Calculated properties

Task: estimate the r2SCAN result for monoclinic CdPb6S8Sn [P2/m].
Answer: unit-cell parameter a 7.239 Å, b-axis lattice constant 4.167 Å and cell parameter along the c axis 13.80 Å

Task: estimate the r2SCAN result for monoclinic C3Ge4Si7 [Cm].
Answer: unit-cell parameter a 11.78 Å, b-axis lattice constant 3.531 Å and cell parameter along the c axis 10.73 Å